Zr4Hf2C3N3(100) slab (space group C2/m), d_slab = 4.9 Å
functional: SevenNet-0 (machine-learned potential)
surface energy γ: 2.91 J m-2